{"compound": "clean c-TaN(100) with a distorted structure", "system": "surface Ta atom (bonded to 5 N, and to Si of the adsorbate; 0.5 Å below the adsorbate-free surface's top heavy atom) beside reacted SiI4 (split into I2Si (on Ta) and 2 × I (on Ta)), areal coverage of 0.65 per square nanometer", "method": "PBEsol ΔSCF on r2SCAN+rVV10 geometries", "remark": "its lab check passed, but had no case like this; the thin slab distorts; the surface is metastable, as it has a lower form; the slab is probably too thin, so it may be 0.4 eV off; other products may be lower", "core-level Ta 4f7/2 binding-energy shift (relative to the substrate's own line) [eV]": -0.49}